First-principles data

At the r²SCAN ΔSCF on r²SCAN+rVV10 geometries level, a surface Al atom (bonded to 3 O, and to Cl of the adsorbate; 0.3 Å above the adsorbate-free surface's top heavy atom; one of 3 alike) beside reacted SnCl4 (split into Cl3Sn (on Al and O) and Cl (on Al)) on bare α-Al2O3(0001) (coverage 0.73 per nm²) (remark: its lab check passed, but had no case like this; other products may be lower) shows a binding energy offset of the aluminum 2p3/2 photoemission peak from the substrate's own peak of 0.79 eV, an initial-state term of ΔE_B(Al 2p3/2) relative to the substrate line of 0.54 eV and a final-state (screening) contribution to the Al 2p3/2 binding energy shift from the substrate line of 0.25 eV.

According to PBEsol ΔSCF on r²SCAN+rVV10 geometries, a surface Al atom (bonded to 6 Ni and 2 Al, and to N of the adsorbate; 0.2 Å above the adsorbate-free surface's top heavy atom) beside intact adsorbed HNEtMe on bare NiAl(110) (coverage 1.08 per nm²) (remark: its lab check passed, but had no case like this) has a binding energy offset of the aluminum 2p3/2 photoemission peak from the substrate's own peak of 0.29 eV.

At the HSE06 ΔSCF on r²SCAN+rVV10 geometries level, a surface Al atom (bonded to 3 N, and to O of the adsorbate; level with the adsorbate-free surface's top heavy atom; Al-N 1.84 to 1.89 Å, Al-adsorbate O 1.83 Å) beside reacted acetic acid (split into C2H3O2 (on Al) and H (on N)) on bare AlN(10-10) (coverage 1.08 per nm²) (remark: its lab check passed, but had no case like this; other products may be lower) shows a binding energy offset of the aluminum 2p3/2 photoemission peak from the substrate's own peak of 1.11 eV.

At the RPBE ΔSCF on r²SCAN+rVV10 geometries level, an Al atom (bonded to C and 2 Cl, and to 2 Ru and Al of the surface) of intact adsorbed AlMeCl2 on RuAl(110) (clean surface) (θ = 1.00 nm⁻²) (remark: not checked against measurements; at best metastable, as a reacted form is lower) shows a core-level Al 2p3/2 binding-energy shift (relative to Al bonded to C and 2 Cl in gaseous AlMeCl2, after adding the adsorbate-free surface's work function) of -3.57 eV.